crystal & system & method & remark & result \\
\hline
gaseous NbI2⁺ & triplet, cation of: niobium diiodide & ωB97X-D3(BJ) & - & net atomic charge of niobium in the Hirshfeld scheme 0.76 e; per-atom I Hirshfeld charge 0.12 e; Hirshfeld spin on Nb 1.98; Hirshfeld ρs per I atom 0.01 \\
gaseous NbCl2⁻ & triplet, anion of: niobium dichloride & ωB97X-D3(BJ) & a ground state's spin is unsure & net atomic charge of niobium in the Hirshfeld scheme -0.23 e; per-atom Cl Hirshfeld charge -0.39 e; Hirshfeld spin on Nb 1.99; Hirshfeld ρs per Cl atom 0.01 \\
gaseous NbCl⁺ & quartet, cation of: niobium monochloride & ωB97X-D3(BJ) & - & net atomic charge of niobium in the Hirshfeld scheme 1.01 e; net atomic charge of chlorine in the Hirshfeld scheme -0.01 e; Hirshfeld spin on Nb 2.97; Hirshfeld spin on Cl 0.03 \\